First-principles data

Task: estimate the DFT (r2SCAN) result for VRu2Ir (Amm2).
Answer: absolute local spin moment on V including SOC 0.58 μ_B, absolute local spin moment on Ru including SOC 0.14 μ_B and net spin moment μS from a spin-orbit calculation 0.34 μB per formula unit

Q: What does r2SCAN+U+rVV10 give for AuMnCs₂Cl₆ (I4/mmm)?
A: The absolute local spin moment on Mn including SOC is 4.25 μ_B, the absolute local spin moment on Au including SOC is 0.36 μ_B and the net spin moment μS from a spin-orbit calculation is 4.01 μB per formula unit.

Q: What does r2SCAN+rVV10 give for K2CePaSe4 (P2/m)?
A: The absolute local spin moment on Ce including SOC is 1.12 μ_B, the absolute local spin moment on Pa including SOC is 1.25 μ_B and the net spin moment μS from a spin-orbit calculation is 2.92 μB per formula unit.

Q: What does DFT (r2SCAN) give for Ir₅RhY₆ (Cmmm)?
A: The absolute local spin moment on Ir including SOC is 0.14 μ_B.

Q: What does r2SCAN+rVV10 give for Rb2MgPa2Te6 (C2/m)?
A: The absolute local spin moment on Pa including SOC is 0.97 μ_B.

Q: What does DFT (r2SCAN) give for Pt₅PdRh₄ (P4/mmm)?
A: The absolute local spin moment on Pd including SOC is 0.24 μ_B and the net spin moment μS from a spin-orbit calculation is 1.35 μB per formula unit.

Task: estimate the r2SCAN+rVV10 result for TlGeVTe₃ (P2₁/m).
Answer: absolute local spin moment on V including SOC 2.08 μ_B and net spin moment μS from a spin-orbit calculation 2.04 μB per formula unit

Task: estimate the r2SCAN+rVV10 result for TcTl₂OF₅ (Fmm2).
Answer: absolute local spin moment on Tc including SOC 0.93 μ_B and net spin moment μS from a spin-orbit calculation 1.99 μB per formula unit

Q: What does r2SCAN+rVV10 give for Sn₃AgRb₂S₈ (R3m)?
A: The absolute local spin moment on Ag including SOC is 0.25 μ_B.

Task: estimate the r2SCAN+U result for FeTl₂F₅ (P4/mmm).
Answer: absolute local spin moment on Fe including SOC 4.04 μ_B

Q: What does DFT (r2SCAN) give for SrBeNpN3 (P21/m)?
A: The absolute local spin moment on Np including SOC is 1.63 μ_B.

Task: estimate the r2SCAN+U+rVV10 result for Fe₂AgTlI₈ (C2/m).
Answer: absolute local spin moment on Fe including SOC 3.78 μ_B

Q: What does DFT (r2SCAN) give for Ag2PbRhF8 (P2/m)?
A: The absolute local spin moment on Ag including SOC is 0.19 μ_B, the absolute local spin moment on Rh including SOC is 0.25 μ_B and the net spin moment μS from a spin-orbit calculation is 0.96 μB per formula unit.

Task: estimate the r2SCAN+U result for K₂Pu₃O₁₄Se₂ (P1̄).
Answer: absolute local spin moment on Pu including SOC 1.55 μ_B and net spin moment μS from a spin-orbit calculation 5.60 μB per formula unit

Q: What does DFT (r2SCAN) give for Ta2VSe4 (C2/m)?
A: The absolute local spin moment on V including SOC is 2.18 μ_B.

Task: estimate the r2SCAN+U result for MoAc₂SbO₈ (P1̄).
Answer: absolute local spin moment on Mo including SOC 0.51 μ_B

Q: What does r2SCAN+U give for MnBi₂NaO₆ (R3)?
A: The absolute local spin moment on Mn including SOC is 2.58 μ_B and the net spin moment μS from a spin-orbit calculation is 1.99 μB per formula unit.

Q: What does r2SCAN+U+rVV10 give for FeBaI₄ (I4₁22)?
A: The absolute local spin moment on Fe including SOC is 3.58 μ_B.

Q: What does DFT (r2SCAN) give for CsAmS₂O₈ (P3̄)?
A: The absolute local spin moment on Am including SOC is 5.27 μ_B.

Q: What does r2SCAN+U give for NpPbAg₂Cl₈ (P1̄)?
A: The absolute local spin moment on Np including SOC is 2.74 μ_B and the net spin moment μS from a spin-orbit calculation is 2.88 μB per formula unit.

Task: estimate the r2SCAN+U result for Co₃TeO₆ (R3).
Answer: absolute local spin moment on Co including SOC 2.58 μ_B

Q: What does r2SCAN+rVV10 give for PuTl₃S₃ (P2₁/m)?
A: The absolute local spin moment on Pu including SOC is 4.49 μ_B and the net spin moment μS from a spin-orbit calculation is 4.83 μB per formula unit.

Task: estimate the r2SCAN+U result for TaCu₂LaRa₂O₈ (P4/mmm).
Answer: absolute local spin moment on Cu including SOC 0.59 μ_B

Q: What does r2SCAN+rVV10 give for NpYLi₂Cl₈ (P2/m)?
A: The absolute local spin moment on Np including SOC is 3.52 μ_B and the net spin moment μS from a spin-orbit calculation is 3.87 μB per formula unit.

Task: estimate the r2SCAN+rVV10 result for UK₂AsS₅ (Cmc2₁).
Answer: absolute local spin moment on U including SOC 1.04 μ_B

Task: estimate the DFT (r2SCAN) result for YYbGe₂O₇ (C2).
Answer: absolute local spin moment on Yb including SOC 0.88 μ_B and net spin moment μS from a spin-orbit calculation 0.92 μB per formula unit

Q: What does r2SCAN+rVV10 give for HfPuK₂Te₄ (P2/m)?
A: The absolute local spin moment on Pu including SOC is 4.96 μ_B, the absolute local spin moment on Hf including SOC is 0.33 μ_B and the net spin moment μS from a spin-orbit calculation is 5.81 μB per formula unit.

Task: estimate the DFT (r2SCAN) result for SrFeTa2N4 (Cmcm).
Answer: absolute local spin moment on Fe including SOC 1.92 μ_B

Q: What does r2SCAN+rVV10 give for UI₃Br (Cmcm)?
A: The absolute local spin moment on U including SOC is 1.85 μ_B.

Q: What does DFT (r2SCAN) give for IrNiCr (P2₁/m)?
A: The absolute local spin moment on Cr including SOC is 2.06 μ_B.

Q: What does DFT (r2SCAN) give for Np₂CoKS₄ (Cmcm)?
A: The absolute local spin moment on Co including SOC is 1.74 μ_B and the absolute local spin moment on Np including SOC is 3.41 μ_B.

Q: What does DFT (r2SCAN) give for HgK₃F₆ (P2₁/c)?
A: The absolute local spin moment on Hg including SOC is 0.34 μ_B and the net spin moment μS from a spin-orbit calculation is 0.97 μB per formula unit.